DFT results

Ba2AlTaO6 (barium aluminum tantalate) in Fm-3m was studied in DFT-r2SCAN, where its crystal density equals 7.58 g/cm³, its E_hull (compound itself excluded from the hull) equals 0 meV/atom and its cohesive energy (E_coh) equals 6.57 eV/atom.
Na2Si25C24H15I in P1 was studied in DFT-r2SCAN, where its crystal density equals 2.36 g/cm³, its E_hull (compound itself excluded from the hull) equals 42 meV/atom and its cohesive energy (E_coh) equals 5.30 eV/atom.
Within DFT-r2SCAN, Li4RhH4 in I4/m is found to have a crystal density of 2.81 g/cm³, an E_hull (compound itself excluded from the hull) of -16 meV/atom, a cohesive energy (E_coh) of 2.80 eV/atom and a density of states at the Fermi level of 0.12 per eV per atom. As measured, it has a density of 2.707 g/cm³ (tetragonal, single crystal, single-crystal X-ray diffraction).
Within DFT-r2SCAN, Lu2NiSn6 in Cmmm is found to have a crystal density of 8.86 g/cm³, an E_hull (compound itself excluded from the hull) of 1 meV/atom, a cohesive energy (E_coh) of 4.05 eV/atom and a density of states at the Fermi level of 0.31 per eV per atom.
Within DFT-r2SCAN, PtGaGe in P3m1 is found to have a crystal density of 10.53 g/cm³, a cohesive energy (E_coh) of 4.60 eV/atom and a density of states at the Fermi level of 0.32 per eV per atom.
Within DFT-r2SCAN, Ni2Pt in I4/mmm is found to have a crystal density of 14.07 g/cm³, an E_hull (compound itself excluded from the hull) of 47 meV/atom, a cohesive energy (E_coh) of 5.05 eV/atom and a density of states at the Fermi level of 1.03 per eV per atom.
Y6Pd30Bi4H in P-6m2 (ISPIN = 1) was studied in DFT-r2SCAN, where its crystal density equals 10.97 g/cm³, its cohesive energy (E_coh) equals 4.50 eV/atom and its density of states at the Fermi level equals 0.246 per eV per atom.
Within DFT-r2SCAN, SrLa7Cr4Ru4O24 in P1 is found to have a crystal density of 7.04 g/cm³, an E_hull (compound itself excluded from the hull) of 31 meV/atom, a cohesive energy (E_coh) of 6.15 eV/atom and a density of states at the Fermi level of 0.32 per eV per atom.
CaSn(BO3)2 in R-3 was studied in r2SCAN+rVV10, where its crystal density equals 4.21 g/cm³ and its cohesive energy (E_coh) equals 6.22 eV/atom. Experimentally, it has a density of 4.2 g/cm³ (nordenskioldine, dolomite type, measured specific gravity).
Within r2SCAN+rVV10, Sc2GeTe4 in R-3m is found to have a crystal density of 5.49 g/cm³ and a cohesive energy (E_coh) of 4.19 eV/atom.
Within r2SCAN+D4, Nb2TeBr3 in C2/m is found to have a crystal density of 5.74 g/cm³.
Pb2AlPaO6 in R3 was studied in DFT-r2SCAN, where its crystal density equals 9.36 g/cm³, its E_hull (compound itself excluded from the hull) equals 98 meV/atom and its cohesive energy (E_coh) equals 5.86 eV/atom.